{"compound": "amorphous SiO2 with 4.1 OH/nm²", "system": "band of the antisymmetric C-H stretch of CH3 bonded to O (the lower in wavenumber of 2 such; one mode per cell) at the reacting site after the step O-H* + O-Hf(OMe)3* → (O)2Hf(OMe)2* + MeOH (earlier: Hf(OMe)4 monomer binds at O-H and loses OMe as MeOH), 1.5 nm² cell", "method": "r2SCAN+rVV10", "remark": "one small patch, and a learned potential made the glass; the product may have lower forms", "mean length of the bonds involved in the stretch [Å]": 1.100, "interatomic force constant along the bond axis, from the Cartesian Hessian [eV/Å²]": 27.8}